Calculated properties

VASP (PBE, one k-point) gives P–vacancy center in Si (thickness 1.9 µm, doping 2e14 cm⁻³) a position of the first defect level above the top of the valence band of 0.628 eV, an energy distance from the last level up to the conduction band of 0.179 eV and a base-10 logarithm of the dark current density of -11.7 A/cm².